Computed values

Formula & Space group & Method & Remark & Result \\
\hline
CsScCl4 & P42/nmc & rev-vdW-DF2 & doubtful & average electron effective mass 3.47 mₑ \\
ordered Cd$_{0.8}$Zn$_{0.2}$O & No. 139 & MACE-MPA-0 (machine-learned potential) & without LO-TO splitting & highest optical phonon frequency at Γ 502 cm-1 \\